{"formula": "K2CaSnGeS4", "sg": "Cm, #8", "xc": "DFT-PBEsol", "average distance between Sn and its 3 nearest neighbours [Å]": 2.588, "average distance between Ge and its 3 nearest neighbours [Å]": 2.424}